Q: What does mBEEF give for intermetallic HfTaAg in P4/nmm?
A: The ΔHf is -0.08 eV/atom.

Q: What does DFT-PBEsol give for Ca4As2ClBr in P2/m?
A: The ΔHf is -1.65 eV/atom.

Q: What does DFT-r2SCAN give for zinc aluminum boride (ZnAlB4) in Immm?
A: The ΔHf is 0.10 eV/atom.

Q: What does DFT-HSE06 give for Ni5SiP in P4/mmm (remark: doubtful: it includes the strain energy of another functional's geometry)?
A: The ΔHf is -0.51 eV/atom.

Q: What does rMS-RPBEl give for intermetallic HfPd6Cd in P4/mmm?
A: The ΔHf is -0.60 eV/atom.

Task: estimate the TM result for β-Co2As2O7 in C2/m (remark: doubtful: it includes the strain energy of another functional's geometry).
Answer: ΔHf -1.13 eV/atom

Q: What does DFT-r2SCAN give for intermetallic V6WSn in Pm-3?
A: The ΔHf is -0.05 eV/atom.

Task: estimate the PET-OMAD-S+D3(BJ) (machine-learned potential) result for cesium silver calcium hydride (CsAgCaH4) in I4mm (remark: doubtful: it relaxed to a cell whose proportions differ from the given one's by over 8%).
Answer: ΔHf -0.02 eV/atom

Q: What does DFT-HSE06 give for intermetallic Sr8IrRu3 in Pm-3m?
A: The ΔHf is 0.45 eV/atom.

Task: estimate the DFT-HSE06 result for cesium indium selenide (CsInSe2) in I-4m2.
Answer: ΔHf -1.02 eV/atom

Task: estimate the DFT (LDA) result for BaAgAsSe3 in P2_1/m (remark: doubtful: it includes the strain energy of another functional's geometry).
Answer: ΔHf -0.73 eV/atom

Q: What does DFT-r2SCAN give for HgZn4Te4S in I-4?
A: The ΔHf is -0.54 eV/atom.

Task: estimate the BLYP result for Ba2SrPd6Sn3 in C2/m.
Answer: ΔHf -0.73 eV/atom

Task: estimate the DFT-r2SCAN result for intermetallic Mo2IrNi in I4/mmm.
Answer: ΔHf -0.12 eV/atom

Q: What does DFT-HSE06 give for Rb2NaInBr4 in P2/m?
A: The ΔHf is -1.56 eV/atom.

Q: What does r²SCAN+D3(BJ)-ATM give for scandium tin nitride (Sc2SnN) in R-3m?
A: The ΔHf is -1.46 eV/atom.

Task: estimate the AM05 result for Sr2YScPt4Zn2 in C222.
Answer: ΔHf -0.77 eV/atom

Task: estimate the r²SCAN+rVV10 result for lutetium copper silver oxide (Lu3CuAg2O6) in C2/m.
Answer: ΔHf -2.52 eV/atom

Task: estimate the DFT-r2SCAN result for B7NAs6 in R3.
Answer: ΔHf -0.07 eV/atom

Task: estimate the DFT-PBEsol result for molybdenum tantalum niobium carbide (Mo2TaNbC4) in Pmm2.
Answer: ΔHf -0.29 eV/atom

Q: What does SCAN give for SrMg5N2Sb2 in I4/mmm?
A: The ΔHf is -0.73 eV/atom.

Task: estimate the DFT (LDA) result for LuPdAs in Pnma (remark: doubtful: it includes the strain energy of another functional's geometry).
Answer: ΔHf -1.17 eV/atom

Task: estimate the DFT-HSE06 result for Mo2SiGe3 in Cm (remark: doubtful: it includes the strain energy of another functional's geometry).
Answer: ΔHf -0.26 eV/atom

Task: estimate the r²SCAN+D3(BJ)-ATM result for yttrium hafnium boride (YHf2B6) in P6/mmm.
Answer: ΔHf -0.93 eV/atom